DFT results

cyclo[CH2CHCHCHCH2CHCHCH]* → cyclo[CH2CHCHCHCHCHCHCH]* + H* on Si-terminated PtSi(011) (b < a < c) was studied in optB88-vdW//rev-vdW-DF2 (remark: the same calculation in rev-vdW-DF2 missed its lab check), where its intrinsic activation energy of the surface step, from the adsorbed reactant equals 0.85 eV.